## a shorted capacitor of wurtzite Al0.67Sc0.33N (0001) between Mo(110) electrodes, 8 cation planes thick, ordered alloy with zigzag chains of the rarer cation, bcc Mo strained to fit the film, abrupt single-domain model, with W in place of the metal of the electrode's first plane at its top interface, polarized away from the top interface
HSE06 band edges on the r2SCAN+rVV10 line-up results
remark: this method missed its lab check
electron barrier Φ<sub>e</sub> at the interface with negative bound polarization charge: 1.35 eV
electron barrier height for polarization directed toward the interface: 1.77 eV
hole injection barrier at the electrode from which the polarization points away: 2.90 eV
hole Schottky barrier height with polarization pointing toward the interface: 2.48 eV

## interstitial H near the interfaces of Hf<sub>0.5</sub>Zr<sub>0.5</sub>O<sub>2</sub> over SiO<sub>2</sub> on Si(001), 0.7 Å into the amorphous SiO2 from interface 1, the upper (001) face of Si against SiO2, bonded to 2 Si at charge +1, bonded to 1 Si at charge -1
HSE06 results
remark: one site in one model; its rebonding leaves an atom further out short of a bond; not converged with the cell's size; its depth differs with its charge; this method missed its lab check
U_eff (q = 0): -0.10 eV

## dissociation of adsorbed HF into adsorbed F and H on Co/Si-terminated CoSi<sub>2</sub>(110)
optB88-vdW//rev-vdW-DF2 results
remark: not checked against measurements
surface reaction energy ΔE, each adsorbate in its own cell: -1.27 eV

## monoclinic ZrO2 (space group P21/c), Ca on Zr's site next to F on O's site, charge -1, on the O site with 3 Zr at 2.05 to 2.16 Å
r2SCAN results
remark: such values missed their lab check, which had only other elements
initial-state chemical shift of the zirconium 3d binding energy for one atom 2.8 Å from the centre of the defect, referenced to the perfect lattice: 0.00 eV
initial-state chemical shift of the zirconium 3d binding energy for one atom 3.1 Å from the centre of the defect, referenced to the perfect lattice: 0.07 eV
initial-state chemical shift of the zirconium 3d binding energy for one atom 3.5 Å from the centre of the defect, referenced to the perfect lattice: -0.37 eV
initial-state chemical shift of the zirconium 3d binding energy for one atom 4.1 Å from the centre of the defect, referenced to the perfect lattice: -0.38 eV

## α-cristobalite SiO<sub>2</sub>(101) with a single-silanol surface concentration of 4.9 × 10¹⁴ cm⁻², reaction O-AlBr2* + NH3 → O-AlBr(NH2)* + HBr (co-reactant's ligand exchange; following O-H* + AlBr3 → O-AlBr2* + HBr; the grafted Al is bonded to one O and one OH of the surface), 1.63 nm² cell
HSE06-D3(BJ)//r2SCAN+rVV10 with a ωB97M-V cluster correction results
remark: not checked against measurements; other bonds change too
E(separated products) − E(separated reactants): -0.66 eV

## Ti at the coincidence interface of Ru(0001) with two sheets of graphene, substituting on the most compressed Ru site, one solute atom per 0.82 nm², matched at 13:16 surface cells, rotated by 13.9°, graphene strained by -1% and -1%
r2SCAN+rVV10 results
remark: not checked against measurements; an idealized interface, with no sites tried inside the graphene
segregation energy relative to a substitutional site in bulk Ru (negative = favorable segregation): -0.75 eV

## attack by H<sub>2</sub>O<sub>2</sub>, with retention of its O–O bond, that ruptures the Zr–O bond of a Zr(OH)<sub>3</sub>-OZr(OH)<sub>3</sub> cluster representing ZrO<sub>2</sub> in aqueous medium, 3 further explicit waters, etchant at 1 mol/L, a path on which the metal first binds the new group
LC-ωPBE-D3(BJ)/SMD//B3LYP-D4 results
remark: this method missed its lab check; the metal has fewer neighbors than in many solids, so may react far more easily than its film; the metal may hold too few waters; ωB97M-V's barriers on metals are below measured ones; forms with a further bridge, which can be much lower, were left out
largest free energy barrier at 25 °C measured from the reactants or any preceding minimum: 53.6 kJ/mol
common logarithm of the transition-state theory (TST) rate per bond per second in 1 molar etchant at 25 °C: 3.4

## bare Pd(111), O atom (in O2; bonded to O, and to Pd of the surface) of reacted O3 (split into O2 (on Pd) and O (on Pd)), coverage 0.95 per nm²
RPBE ΔSCF on r2SCAN+rVV10 geometries results
remark: not checked against measurements; other products may be lower
O 1s XPS BE shift (ref. O bonded to O in O<sub>3</sub> gas, adsorbate-free surface WF added): -5.82 eV